Crystal & System & Method & Remark & ¹⁷O a$_{iso}$ [MHz] & Smallest-magnitude principal value of the ¹⁷O hyperfine tensor [MHz] & Intermediate-magnitude principal value of the ¹⁷O hyperfine tensor [MHz] & Largest-magnitude principal value of the ¹⁷O hyperfine tensor [MHz] \\
\hline
low-density a-InGaZnO$_4$ model with ρ = 5.24 g·cm⁻³ & O atom (neighbours Ga at 1.84 Å (which has 4 O), Ga at 1.89 Å (3 O), Zn at 1.99 Å (4 O); 2.87 Å from the defect) at an O vacancy (charge +1; the missing O was bonded to 2 Ga and 1 Zn; nearest metals Ga at 1.7 Å, Ga at 1.8 Å, Zn at 3.3 Å, Ga at 3.9 Å and In at 3.9 Å) & HSE06 on r²SCAN geometries & not checked against measurements; a learned potential made the glass; this form is never the stable one in HSE06 & -75.5 & -67.1 & -67.4 & -91.9 \\